DFT results

compound; symmetry; case; theory; remark; result
monoclinic KAu3S2; C2/m; -0.75% equibiaxial strain in (001); PET-MAD-S 1.6+D3(BJ) (machine-learned potential); doubtful: it relaxed to a cell whose proportions differ from the given one's by over 8%; "energy relative to the unstrained cell 0.309 meV/atom; mean in-plane stress, positive in tension -0.224 GPa"
Ba3SnO4; -; free-standing 2D crystal, uniaxial Δa/a_0 = -1%, with a the shortest lattice vector; DFT-PBEsol; -; "energy relative to the unstrained cell 0.499 meV/atom; uniaxial stress, positive in tension -0.250 N/m"
fluorite CaF2; -; -3% equibiaxial strain in (001); PBE+D3(BJ); -; "energy relative to the unstrained cell 14.75 meV/atom; mean in-plane stress, positive in tension -5.929 GPa"
21R-SiC; -; -0.8% equibiaxial strain in (0001); Tersoff (force field); -; "energy relative to the unstrained cell 2.488 meV/atom; mean in-plane stress, positive in tension -4.886 GPa"
trigonal SnPtS4; P3m1; uniaxial [11-20] strain of -2.4%, laterally clamped; PET-OMat-S+D3(BJ) (machine-learned potential); -; "energy relative to the unstrained cell 5.875 meV/atom; uniaxial stress, positive in tension -3.926 GPa"
monoclinic W3MoS2Se6; Pm; ε_[010] = +1.5%, uniaxial; PET-MAD-S 1.6+D3(BJ) (machine-learned potential); -; "energy relative to the unstrained cell 2.766 meV/atom; uniaxial stress, positive in tension 2.839 GPa"
TiPtSe2Te2; -; sheet, +1% uniaxial strain along a shortest lattice vector; PET-OMAD-S (machine-learned potential); -; "energy relative to the unstrained cell 0.521 meV/atom; uniaxial stress, positive in tension 0.456 N/m"
polar orthorhombic ZrO2; -; +2% biaxial strain in (001), no Poisson relaxation; PET-MAD-S 1.6 (machine-learned potential); -; "energy relative to the unstrained cell 13.11 meV/atom; mean in-plane stress, positive in tension 8.508 GPa"
CuAu-ordered Ga2PAs; -; +2% biaxial strain in (100), no Poisson relaxation; GFN1-xTB (tight binding); -; "energy relative to the unstrained cell 8.263 meV/atom; mean in-plane stress, positive in tension 2.732 GPa"
CsFeS2; Immm; +3% biaxial strain in the (001) plane; SevenNet-0 (machine-learned potential); -; "energy relative to the unstrained cell 5.332 meV/atom; mean in-plane stress, positive in tension 0.910 GPa"
InSe; -; free-standing 2D crystal, strained +0.75% along both in-plane axes; PET-OMat-S (machine-learned potential); -; "energy relative to the unstrained cell 0.790 meV/atom; mean in-plane stress, positive in tension 0.459 N/m"
Ga2Al2N3As; P3m1; +2.4% shear strain between [0001] and [1-100]; SevenNet-0 (machine-learned potential); -; "energy relative to the unstrained cell 0.835 meV/atom; shear stress 0.829 GPa"
rhombohedral Ga5As2Sb3; R3m; +1% equibiaxial strain in (0001); SevenNet-l3i5+D3(BJ) (machine-learned potential); -; "energy relative to the unstrained cell 1.631 meV/atom; mean in-plane stress, positive in tension 0.991 GPa"
rhombohedral In2NAs; R3m; -2% equibiaxial strain in (0001); PET-OMat-S (machine-learned potential); -; "energy relative to the unstrained cell 6.257 meV/atom; mean in-plane stress, positive in tension -2.300 GPa"
Ga2AlAs3; I-4m2; +3% biaxial strain in the (001) plane, other dimensions held; GFN1-xTB (tight binding); -; "energy relative to the unstrained cell 15.08 meV/atom; mean in-plane stress, positive in tension 3.277 GPa"
cubic In4SbAs3; P-43m; +1.12% shear, axes [110] and [001]; DFT-PBE; -; "energy relative to the unstrained cell 0.285 meV/atom; shear stress 0.291 GPa"
trigonal Sn5SiGe6; P31m; +1.5% shear, axes [1-100] and [11-20]; DFT-r2SCAN; -; "energy relative to the unstrained cell 0.653 meV/atom; shear stress 0.565 GPa"
monoclinic Sn2Ge3Si3; Cm; ε_[001] = +0.8%, uniaxial; GFN1-xTB (tight binding); -; "energy relative to the unstrained cell 0.380 meV/atom; uniaxial stress, positive in tension 0.632 GPa"
hexagonal InN; -; +3% biaxial strain in (0001), no Poisson relaxation; DFT-PBEsol; -; "energy relative to the unstrained cell 24.98 meV/atom; mean in-plane stress, positive in tension 8.532 GPa"
spinel Co2SiO4; -; ε_[001] = +2%, uniaxial; rigid-ion Morse (force field); -; "energy relative to the unstrained cell 2.268 meV/atom; uniaxial stress, positive in tension 3.664 GPa"
rhombohedral Cd3Zn2O5; R-3m; ε_[0001] = -1%, uniaxial; DFT-r2SCAN; -; "energy relative to the unstrained cell 0.659 meV/atom; uniaxial stress, positive in tension -1.799 GPa"
rhombohedral In3AlP4; R3m; +2% biaxial strain in (0001), no Poisson relaxation; PET-OMAD-S (machine-learned potential); -; "energy relative to the unstrained cell 9.436 meV/atom; mean in-plane stress, positive in tension 2.991 GPa"
BaSnGe3O9; P-6c2; +2.4% biaxial strain in the (10-10) plane; MACE-MPA-0 (machine-learned potential); -; "energy relative to the unstrained cell 9.064 meV/atom; mean in-plane stress, positive in tension 3.763 GPa"
CuNbO3; R-3c; -1% uniaxial strain along [11-20]; DFT-PBE; -; "energy relative to the unstrained cell 0.432 meV/atom; uniaxial stress, positive in tension -1.161 GPa"